Computed values

With DFT-r2SCAN, we obtain for the O atom (of those within 4 Å) whose 1s level changes most at an O vacancy holding one H (charge -1; with two electrons trapped on metals) in amorphous InGaZnO4 of low density (5.53 g/cm³) (remark: such values missed their lab check; a learned potential made the glass; some sites may ionize in a larger cell; some sites aren't minima in HSE06; some sites include a lasting rearrangement of the glass; most sites are probably less stable than at charge +1) a mean absolute ¹⁷O NQCC (C_Q) of 24 oxygen sites of 4.03 MHz, an unsigned ¹⁷O QCC (C_Q), min. over 24 sites of 1.73 MHz, an unsigned ¹⁷O QCC (C_Q), max. over 24 sites of 6.05 MHz, a SD (1σ) of abs(C_Q) for ¹⁷O over 24 sites of 1.45 MHz, an average absolute ¹⁷O quadrupole coupling constant C_Q for the 3 sites where O is bonded to 2 In and 1 Ga of 4.83 MHz and a size of the quadrupole coupling C_Q of ¹⁷O (mean over the 6 sites where it's bonded to 1 In, 1 Ga and 1 Zn) of 4.73 MHz.

Calculations on the O atom (of those within 4 Å) whose 1s level changes most at an O vacancy (charge 0) in non-crystalline In-Zn oxide of metal composition In:Zn = 1:2 with DFT-r2SCAN (remark: such values missed their lab check; a learned potential made the glass; some sites may ionize in a larger cell; some sites aren't minima in HSE06; some sites include a lasting rearrangement of the glass) yield a mean absolute ¹⁷O NQCC (C_Q) of 8 oxygen sites of 3.71 MHz, an unsigned ¹⁷O QCC (C_Q), min. over 8 sites of 1.62 MHz, an unsigned ¹⁷O QCC (C_Q), max. over 8 sites of 5.66 MHz and a SD (1σ) of abs(C_Q) for ¹⁷O over 8 sites of 1.57 MHz.

With DFT-r2SCAN, we obtain for a hydroxyl's O at interstitial H (charge +1) in non-crystalline Ga-Zn oxide of metal composition Ga:Zn = 1:2 (remark: such values missed their lab check; a learned potential made the glass; most sites include a lasting rearrangement of the glass) a mean absolute ¹⁷O NQCC (C_Q) of 8 oxygen sites of 5.84 MHz, an unsigned ¹⁷O QCC (C_Q), min. over 8 sites of 4.58 MHz, an unsigned ¹⁷O QCC (C_Q), max. over 8 sites of 6.63 MHz and a SD (1σ) of abs(C_Q) for ¹⁷O over 8 sites of 0.74 MHz.

With LAK on r²SCAN geometries, we obtain for the O atom (of those within 4 Å) whose 1s level changes most at an O vacancy (charge +2) in non-crystalline Ga-Zn oxide of metal composition Ga:Zn = 1:5 (remark: such values missed their lab check; a learned potential made the glass; some sites include a lasting rearrangement of the glass) a mean absolute ¹⁷O NQCC (C_Q) of 8 oxygen sites of 3.06 MHz, an unsigned ¹⁷O QCC (C_Q), min. over 8 sites of 1.54 MHz, an unsigned ¹⁷O QCC (C_Q), max. over 8 sites of 4.89 MHz and a SD (1σ) of abs(C_Q) for ¹⁷O over 8 sites of 1.20 MHz.

With LAK on r²SCAN geometries, we obtain for a hydroxyl's O at interstitial H (charge +1) in amorphous phase of In-Ga-Zn-O with 5:1:3 cation stoichiometry (remark: such values missed their lab check; a learned potential made the glass; some sites aren't minima in HSE06; some sites include a lasting rearrangement of the glass) a mean absolute ¹⁷O NQCC (C_Q) of 16 oxygen sites of 5.35 MHz, an unsigned ¹⁷O QCC (C_Q), min. over 16 sites of 4.11 MHz, an unsigned ¹⁷O QCC (C_Q), max. over 16 sites of 7.52 MHz, a SD (1σ) of abs(C_Q) for ¹⁷O over 16 sites of 1.11 MHz, an average absolute ¹⁷O quadrupole coupling constant C_Q for the 6 sites where O is bonded to 2 In and 1 Zn of 5.56 MHz and a size of the quadrupole coupling C_Q of ¹⁷O (mean over the 5 sites where it's bonded to 3 In) of 5.17 MHz.

With LAK on r²SCAN geometries, we obtain for a hydroxyl's O at interstitial H (charge -1; with two electrons trapped on metals) in amorphous phase of In-Ga-Zn-O with 3:1:1 cation stoichiometry (remark: such values missed their lab check; a learned potential made the glass; most sites may ionize in a larger cell; most sites include a lasting rearrangement of the glass; most sites are probably less stable than at charge +1) a mean absolute ¹⁷O NQCC (C_Q) of 15 oxygen sites of 6.18 MHz, an unsigned ¹⁷O QCC (C_Q), min. over 15 sites of 3.16 MHz, an unsigned ¹⁷O QCC (C_Q), max. over 15 sites of 7.18 MHz, a SD (1σ) of abs(C_Q) for ¹⁷O over 15 sites of 1.09 MHz, a size of the quadrupole coupling C_Q of ¹⁷O (mean over the 5 sites where it's bonded to 2 In) of 6.63 MHz and an average absolute ¹⁷O quadrupole coupling constant C_Q for the 3 sites where O is bonded to 2 In and 1 Zn of 5.28 MHz.

Calculations on a hydroxyl's O at an O vacancy holding two H (charge +2) in amorphous phase of In-Ga-Zn-O with 10:1:1 cation stoichiometry with LAK on r²SCAN geometries (remark: such values missed their lab check; a learned potential made the glass) yield a mean absolute ¹⁷O NQCC (C_Q) of 4 oxygen sites of 5.44 MHz, an unsigned ¹⁷O QCC (C_Q), min. over 4 sites of 2.51 MHz, an unsigned ¹⁷O QCC (C_Q), max. over 4 sites of 7.06 MHz and a SD (1σ) of abs(C_Q) for ¹⁷O over 4 sites of 2.11 MHz.

Calculations on the O atom (of those within 4 Å) whose 1s level changes most at an O vacancy (charge 0) in amorphous Ga-Zn oxide (Ga:Zn = 1:1) with HSE06 on r²SCAN geometries (remark: such values missed their lab check; a learned potential made the glass) yield a mean absolute ¹⁷O NQCC (C_Q) of 8 oxygen sites of 4.56 MHz, an unsigned ¹⁷O QCC (C_Q), min. over 8 sites of 2.78 MHz, an unsigned ¹⁷O QCC (C_Q), max. over 8 sites of 6.54 MHz and a SD (1σ) of abs(C_Q) for ¹⁷O over 8 sites of 1.30 MHz.

Calculations on the O atom (of those within 4 Å) whose 1s level changes most at an O vacancy (charge +2) in amorphous phase of In-Ga-Zn-O with 4:1:1 cation stoichiometry with LAK on r²SCAN geometries (remark: such values missed their lab check; a learned potential made the glass; some sites include a lasting rearrangement of the glass) yield a size of the quadrupole coupling C_Q of ¹⁷O (mean over the 3 sites where it's bonded to 3 In) of 5.38 MHz.

Calculations on the O atom (of those within 4 Å) whose 1s level changes most at an O vacancy (charge 0) in amorphous Ga-Zn oxide (Ga:Zn = 5:1) with LAK on r²SCAN geometries (remark: such values missed their lab check; a learned potential made the glass) yield a mean absolute ¹⁷O NQCC (C_Q) of 7 oxygen sites of 4.34 MHz, an unsigned ¹⁷O QCC (C_Q), min. over 7 sites of 2.14 MHz, an unsigned ¹⁷O QCC (C_Q), max. over 7 sites of 5.28 MHz and a SD (1σ) of abs(C_Q) for ¹⁷O over 7 sites of 1.13 MHz.

Calculations on the O atom (of those within 4 Å) whose 1s level changes most at interstitial H (charge -1) in non-crystalline In-Ga oxide of metal composition In:Ga = 3:1 with LAK on r²SCAN geometries (remark: such values missed their lab check; a learned potential made the glass; some sites aren't minima in HSE06; some sites include a lasting rearrangement of the glass; most sites probably have a lower form) yield a size of the quadrupole coupling C_Q of ¹⁷O (mean over the 4 sites where it's bonded to 4 In) of 2.53 MHz.

Calculations on the O atom (of those within 4 Å) whose 1s level changes most at an O vacancy (charge +2) in non-crystalline Ga-Zn oxide of metal composition Ga:Zn = 2:1 with HSE06 on r²SCAN geometries (remark: such values missed their lab check; a learned potential made the glass; some sites include a lasting rearrangement of the glass) yield a mean absolute ¹⁷O NQCC (C_Q) of 6 oxygen sites of 4.87 MHz, an unsigned ¹⁷O QCC (C_Q), min. over 6 sites of 3.32 MHz, an unsigned ¹⁷O QCC (C_Q), max. over 6 sites of 6.13 MHz and a SD (1σ) of abs(C_Q) for ¹⁷O over 6 sites of 1.15 MHz.